DFT results

Task: estimate the RPBE on r²SCAN geometries result for substitutional iridium on the silicon site (Ir_{Si}) in RuSi (space group Pm-3m, #221) (remark: not checked against measurements).
Answer: solution energy (against bulk Ir and bulk Si) 2.80 eV

Task: estimate the optB86b-vdW on r²SCAN geometries result for substitutional gallium on the nickel site (Ga_{Ni}) in Ni3Si (space group Pm-3m, #221) (chemical-potential range limited by precipitation of the pure elements or by vacancies forming spontaneously, without other compounds as competing phases) (remark: not checked against measurements).
Answer: solution energy (Ni-rich, Ga from bulk Ga) 0.19 eV and solution energy (Si-rich, Ga from bulk Ga) -0.41 eV

Q: What does optB86b-vdW on r²SCAN geometries give for a zinc substitutional on boron in B$_2$Zr (space group P6/mmm, hexagonal) (chemical-potential range limited by precipitation of the pure elements or by vacancies forming spontaneously, without other compounds as competing phases) (remark: not checked against measurements; may not be converged with the cell's size)?
A: The solution energy (Zr-rich, Zn from bulk Zn) is 1.32 eV and the solution energy (B-rich, Zn from bulk Zn) is 2.90 eV.

Task: estimate the RPBE on r²SCAN geometries result for substitutional osmium on the carbon site (Os_{C}) in ZrC (space group Fm-3m, #225) (chemical-potential range limited by precipitation of the pure elements or by vacancies forming spontaneously, without other compounds as competing phases) (remark: not checked against measurements).
Answer: solution energy (Zr-rich, Os from bulk Os) 6.15 eV and solution energy (C-rich, Os from bulk Os) 7.02 eV